First-principles data

formula, symmetry, functional, result
C16H14CoN8, "P21/c, monoclinic", r2SCAN+rVV10, μ_0M_s 0.086 T
Ta2Ru3Al, P4/mmm, r2SCAN, μ_0M_s 0.045 T; Fermi-level spin polarization 50 %